## In6PAs4Sb (P3m1, trigonal)
LDA+SOC results
calculated bandgap: 0.00 eV

## MnRuAs4 (P2/m)
r²SCAN results
remark: doubtful
V/N: 17.0 Å³ per atom

## SrPtTeO6 (P312), -4.5% biaxial strain in the (0001) plane
r2SCANh+SOC results
calculated bandgap: 4.09 eV

## Sc2AlTl (Fm-3m, cubic)
LDA results
enthalpy of formation: -0.39 eV per atom

## AgCuGa4 (P4/mmm, tetragonal)
HSE results
incompressibility: 65 GPa

## BaNiSnSb (Cmcm, orthorhombic)
r²SCAN results
electronic density of states near the Fermi level (within about 0.2 eV): 0.452 states/eV per atom

## perovskite BaSnO3
evGW0@r2SCAN results
calculated bandgap: 3.02 eV
measured: band gap 3.0 eV

## Cs2TiSe3 (Cmcm)
PET-MAD-S 1.6 (machine-learned potential) results
V/N: 35.2 Å³ per atom

## Sn6S2SeTe3 (C2/m, monoclinic)
HISS+SOC results
remark: doubtful: the gap is so narrow that the bands may be crossed or inverted
calculated minimum direct energy gap: 0.110 eV

## AgBSe2 (I-42d, tetragonal)
PBEsol+D3(BJ) results
V/N: 18.0 Å³ per atom

## AsOBr (P4/nmm, tetragonal)
rev-vdW-DF2 results
minimum optical phonon frequency ω_min at the Γ point (imaginary modes negative): -135.3 cm^-1

## Si2N2O (Cmc21)
B1WC results
calculated minimum direct energy gap: 6.503 eV

## Y4In2O9 (Cm, monoclinic)
r2SCAN+D3(BJ)-ATM results
electron band mass: 0.39 m_e

## MgLi2SnTe4 (I-4, tetragonal), at 2 GPa
WC results
V/N: 30.6 Å³ per atom

## Rb2AgInCl6 double perovskite
r²SCAN results
V/N: 28.2 Å³ per atom

## Zn2Si2PSb3 (C2, monoclinic)
PBEsol0+SOC results
calculated bandgap: 1.75 eV

## CaLaAuGa (F-43m, cubic)
HSE results
calculated bandgap: 0.00 eV

## Rb2TeF4Br2 (I4/mmm, tetragonal)
GGA-PBEsol results
remark: without LO-TO splitting
maximum zone-center phonon frequency (no LO-TO splitting): 472 cm^-1

## InScCu2O2Te2 (P4mm, tetragonal), at 5 GPa
GGA-PBEsol results
V/N: 16.2 Å³ per atom

## K2LiScI6 (I4/m, tetragonal)
BEEF-vdW results
remark: doubtful
electron band mass: 2.50 m_e

## NaSbW2O8 (I-4)
SCAN results
remark: doubtful: it includes the strain energy of another functional's geometry
enthalpy of formation: -2.08 eV per atom

## BaCaAuSb (F-43m, cubic)
SevenNet-l3i5 (machine-learned potential) results
enthalpy of formation: -0.89 eV per atom

## NiAs-type ScTe
r²SCAN results
V/N: 25.6 Å³ per atom

## LuTlSSe (P-6m2, hexagonal)
B1WC results
calculated bandgap: 1.69 eV